DFT results

We ran PET-MAD-S 1.6 (machine-learned potential) on vanadium molybdenum niobium oxide (VMo$_{2}$NbO$_{8}$) (space group P2/m) and found that its lowest optical-branch frequency at the BZ center (negative for an imaginary mode) is 71.01 cm⁻¹. When trinickel nitride (space group P6$_{3}$22) (+1% (10$\bar{1}$0) biaxial strain) is calculated with SevenNet-l3i5 (machine-learned potential), the volume is 9.9 Å³ per atom. We ran DFT-r2SCAN on HfTi3Se8 (space group C2/m) and found that its enthalpy of formation is -1.23 eV per atom. We ran DFT-r2SCAN on magnesium scandium bismuth oxide (Mg$_{2}$ScBiO$_{6}$) (space group R3) and found that its elastic modulus C$_{33}$ is 241.5 GPa, its elastic modulus C$_{44}$ is 89.77 GPa, its Poisson's ratio (Hill) is 0.264, its longitudinal sound velocity v$_{l}$ (polycrystalline) is 6.834 km/s, its S-wave velocity of the polycrystalline material is 3.870 km/s and its elastic Debye temperature θ$_{D}$ is 567.0 K. We ran DFT-PBEsol on Cu$_{3}$Ag intermetallic (space group Pmm2) and found that its bulk elastic modulus is 149 GPa. We ran DFT-PBEsol on HfTa$_{3}$Zn$_{8}$ intermetallic (space group P3m1) and found that its near-Fermi-level density of states (DOS, window half-width ≈ 0.4 eV) is 0.751 states/eV per atom. When rhodium silicide (RhSi$_{2}$) (space group Fm$\bar{3}$m) is calculated with DFT-PBEsol, the elastic modulus C$_{44}$ is 30.35 GPa, the Poisson's ratio (Hill) is 0.446, the longitudinal sound velocity v$_{l}$ (polycrystalline) is 5.814 km/s, the S-wave velocity of the polycrystalline material is 1.810 km/s and the elastic Debye temperature θ$_{D}$ is 249.4 K. When Sc2Bi2Sb2S9 (space group Cm) is calculated with r2SCAN+D3(BJ), the mass per unit volume is 4.801 g/cm3, the mean nearest-neighbor separation is 2.591 Å, the unit-cell edge length a is 18.76 Å, the lattice constant b is 3.821 Å, the unit-cell edge length c is 13.01 Å and the conventional unit cell angle β is 129.5 deg.